Computed values

diamond cubic Si (Fd-3m), As on Si's site next to a vacancy of Si, charge 0, spin 1/2, about Cs symmetry, nucleus: Si with 4 Si at 2.36 Å, 3.82 Å from the atom with the most spin / HSE06 (remark: the isotropic part lacks core polarization) / A_iso(²⁹Si) -27.1 MHz / anisotropic ²⁹Si hyperfine constant b (A∥ = a + 2b) -4.87 MHz
zinc-blende SiGe (F-43m), vacancy of Ge next to a vacancy of Si, an ordered alloy, charge -1, spin 1/2, about C1 symmetry, nucleus: Si with 3 Ge at 2.41 to 2.50 Å, 4.42 Å from the atom with the most spin / HSE06 (remark: the ground state is unsure; sensitive to the k-mesh; rough, as it's sensitive to the k-mesh; the isotropic part lacks core polarization) / A_iso(²⁹Si) -89.6 MHz / anisotropic ²⁹Si hyperfine constant b (A∥ = a + 2b) -4.85 MHz